r2SCAN with half a core hole run on glassy InGaZnO4, O atom (neighbours Zn at 1.87 Å (which has 4 O), Zn at 1.87 Å (3 O), In at 2.05 Å (5 O); 2.54 Å from the defect) at an O vacancy (charge +2; the missing O was bonded to 1 In, 1 Ga and 1 Zn; nearest metals In at 2.1 Å, Zn at 2.2 Å, Ga at 2.4 Å, Zn at 2.9 Å and Zn at 3.0 Å), convolved with a 1 eV broadening function, energies calibrated on the observed peak of ZnO (remark: not checked against measurements; a learned potential made the glass) finished: oxygen K-edge photoabsorption cross section at peak 1 of 2 = 1.09 Mb, σ_peak (O K-edge, 2nd of 2 peaks) = 0.63 Mb
r2SCAN+rVV10 run on single Ta atom on suspended 1H-MoS2 monolayer with three S-column vacancies surrounding a single ring, transition state for permeation through the layer finished: vertical distance from the sheet midplane = 0.53 Å, Bader effective charge of Ta, positive for electron loss = 0.82 e, Hirshfeld moment on Ta = 0.02 μ_B, net spin magnetization = 1 μ_B, r_min(Ta–Mo) = 2.38 Å, r_min(Ta–S) = 2.54 Å
r2SCAN on r2SCAN+rVV10 geometries run on freestanding HfO2 membrane with (101) faces and 5 cation layers, derived from the tetragonal P42/nmc polymorph, Miller indices referred to a 3.6 × 3.6 × 5.2 Å cell, 5 H2O adsorbed per 45 Å² surface cell on each side (remark: not checked against measurements; it may have no barrier to the lower form; only metastable) finished: total energy referenced to the bulk monoclinic (P21/c) crystal and isolated H2O molecules at T = 0 K = -15.2 meV per cation
r2SCAN run on asymmetric 22.6° grain boundary (13 -11 3)/(7 13 -9) (Σ13) in L12 Al3Sc (remark: not checked against measurements) finished: grain boundary energy = 1.04 J/m^2
r2SCAN run on wz-ZnO with 6.25% of the O sites vacant and no compensating defects, supercell of Zn48O45, σij = 0 for all components (remark: not checked against measurements) finished: low-frequency dielectric constant for E ⊥ c, clamped cell = 9.65, static dielectric constant parallel to c at constant strain, ε∥^S = 10.45
ωB97X-D3(BJ) run on gas-phase oxidative-addition pathway from Rh(CH2CHCH2)(CO)2 + SiH2Cl2 to Rh(CH2CHCH2)(SiH2Cl)Cl(CO)2 finished: Hirshfeld charge q_Rh in reactant 1 = 0.16 e, length of the reacting Si–Cl bond in the second reactant = 2.04 Å, Mayer bond order (MBO) of the reactive Si–Cl bond in the second reactant = 1.18, silicon partial charge in reactant 2 (Hirshfeld scheme) = 0.35 e
r2SCAN ΔSCF on r2SCAN+rVV10 geometries run on clean GaAs(110) surface, C atom (bonded to 3 H and C) of intact adsorbed EtOH, 0.74 nm⁻² coverage (remark: not checked against measurements) finished: core-level C 1s binding-energy shift (relative to C bonded to 3 H and C in gaseous EtOH) = -0.30 eV, initial-state part of the C 1s shift (relative to C bonded to 3 H and C in gaseous EtOH) = 1.16 eV, final-state (screening) part of the C 1s shift (relative to C bonded to 3 H and C in gaseous EtOH) = -1.46 eV
r2SCAN run on amorphous Ga-Zn oxide (Ga:Zn = 5:1), Zn atom (bonded to 4 O; 3.25 Å from the defect) at interstitial H (charge -1; as H on metal; nearest metals Ga at 1.6 Å, Ga at 2.1 Å, Ga at 3.0 Å, Ga at 3.1 Å and Zn at 3.3 Å) (remark: not checked against measurements; a learned potential made the glass; usually not the lowest form at this charge; includes a lasting rearrangement of the glass; without the cell's charged background, about 0.2 eV higher per unit of positive charge; with the core hole its sign may differ) finished: initial-state Zn 1s core-level binding energy shift relative to the Zn average in the defect-free film = 0.35 eV, initial-state chemical shift of the Zn 1s XPS binding energy from the same atom's defect-free value = 0.07 eV
LAK on r2SCAN geometries run on a-InGaZnO (In:Ga:Zn = 4:1:1), O atom (bonded to 1 In, 1 Ga and 1 Zn at 1.87 to 2.12 Å), sample 1, generated by quenching, no defect introduced (remark: such values missed their lab check; a learned potential made the glass) finished: C_Q(¹⁷O) = 3.86 MHz
LAK on r2SCAN geometries run on InGaZnO4 (R3m) with Hf on 11.1% of the In sites (1.4×10²¹ cm⁻³), crystal with Ga and Zn in separate layers, periodic array of neutral dopants, at the undoped r2SCAN lattice, site symmetry m, no spin-orbit coupling (remark: not checked against measurements; another form is close in energy, and other methods may prefer it) finished: average energy above the valence band maximum of the Hf d level in the conduction band = 5.28 eV, Hf d-band minimum in the conduction band (relative to EV) = 4.77 eV, top of the Hf-derived d level resonant in the conduction band, referenced to Ev = 5.88 eV, Hf d-level filling in the conduction band = 0.0 %, Hf contribution to the Hf d-derived level in the conduction band = 45 %
ωB97M-V//ωB97X-D3(BJ) run on gaseous GaF, name: gallium monofluoride (remark: not checked against measurements) finished: AIE = 10.62 eV
r2SCAN+rVV10 run on bare C54-TiSi2(001), reaction HfCl4 → HfCl3* + Cl* at a full inhibitor layer of 3-hexyne (bound by hexyne → C6H9* + H*; 2.6 per nm²), 1.57 nm² cell (remark: an unconfirmed saddle; other bonds change too; the slab has a lower form) finished: Bader atomic charge of the Hf atom taking part in the reaction, at the transition state = 2.10 e, Bader atomic charge of the Cl atom taking part in the reaction, at the transition state = -0.67 e
HSE06 on r2SCAN geometries run on amorphous In-Ga-Zn oxide (In:Ga:Zn = 5:1:6), O atom (bonded to 1 In, 1 Ga and 1 Zn; 3.16 Å from the defect) at an O vacancy (charge +2; the missing O was bonded to 2 In and 1 Ga; nearest metals In at 2.2 Å, Ga at 2.5 Å, Zn at 3.2 Å, Zn at 3.3 Å and In at 3.3 Å) (remark: such values missed their lab check; a learned potential made the glass; includes a lasting rearrangement of the glass) finished: C_Q(¹⁷O) = 4.48 MHz
PW6B95-D3(BJ)//ωB97X-D3(BJ) run on gas-phase reaction Hf(N(CH3)2)3Cp + Si(NH2)4 → Hf(NHSi(NH2)3)(N(CH3)2)3 + CpH, second reactant: a molecular model of an amino group; surface modeled: silicon nitride (remark: not checked against measurements; the new group bends back onto the metal, which a surface may not allow) finished: ΔrH(298 K) = 44.6 kJ/mol
r2SCAN run on 3C-SiC (F-43m) with Sb on 3.12% of the C sites (1.5×10²¹ cm⁻³), periodic array of neutral dopants, at the undoped r2SCAN lattice, no spin-orbit coupling (remark: not checked against measurements) finished: host-core-aligned shift of the valence band maximum (VBM) with doping = 0.402 eV, remaining spectral weight at the top of the valence band = 54 %, Sb share of the VB edge = 26 %, doping-induced conduction band edge shift (aligned at the host cores) = -0.117 eV, unfolded weight at the conduction band edge Ec = 97 %, atom-projected weight of Sb at the conduction band edge EC = 4.5 %
binary-encounter-Bethe (BEB) theory on Hartree-Fock orbitals with an ωB97M-V threshold run on gaseous MoOCl(OEt), name: chloro(ethoxo)oxomolybdenum (remark: not checked against measurements; Hartree-Fock's electronic state may differ from DFT's) finished: total cross section for ionization by electron impact at 70 eV = 14.5 Å², total cross section for ionization by electron impact at 100 eV = 14.5 Å², total cross section for ionization by electron impact at 200 eV = 12.0 Å², total cross section for ionization by electron impact at 500 eV = 7.25 Å², total cross section for ionization by electron impact at 1000 eV = 4.45 Å²